{"formula": "AgLiB2Te4", "sg": "I-4", "xc": "vdW-DF3-opt1", "volume [Å³/atom]": 23.3}
{"formula": "Li2AlIrO4", "sg": "P2/m", "case": "+2% biaxial strain in the (100) plane", "xc": "PBEsol", "ε(0)": 22.4}